{"formula": "bare TiN(100) slab", "case": "RuO4 adsorbed on a full inhibitor layer of 1-hexyne (bound by BuCCH → C6H9* + ½ H2; 5.6 per nm²), less one molecule per cell,, slab cell with a surface area of 1.78 nm²", "xc": "r2SCAN+rVV10", "remark": "its electronic state is in doubt; the adsorbed precursor is ionized, so this holds only at about one per cell", "nearest-neighbor distance from the molecule's O to inhibitor H [angstrom]": 2.48, "Ru height of the precursor above the pristine layer's top heavy atom [angstrom]": 0.2, "Bader charge of the adsorbate [e]": -0.52}
{"formula": "bare W(110) surface", "case": "(cyclopentadienyl)trimethoxohafnium adsorbed on a full inhibitor layer of aniline (bound by aniline → C6H6N* + ½ H2; 2.7 per nm²), slab cell with a surface area of 1.48 nm²", "xc": "r2SCAN+rVV10", "nearest-neighbor distance from the molecule's O to inhibitor H [angstrom]": 2.13, "Hf height of the precursor above the pristine layer's top heavy atom [angstrom]": 1.1, "Bader charge of the adsorbate [e]": 0.00}
{"formula": "(110)-oriented Mo with a (2×1) superstructure of O in threefold hollows (one O per two surface Mo atoms)", "case": "tricarbonyl(trimethylenemethane)ruthenium adsorbed on a full inhibitor layer of butanethiol (bound by BuSH → C4H9S* + ½ H2; 5.0 per nm²), less one molecule per cell,, slab cell with a surface area of 1.82 nm²", "xc": "r2SCAN+rVV10", "remark": "the reference layer relaxed to a lower form", "nearest-neighbor distance from the molecule's O to inhibitor H [angstrom]": 2.40, "Ru height of the precursor above the pristine layer's top heavy atom [angstrom]": 1.3, "Bader charge of the adsorbate [e]": -0.01}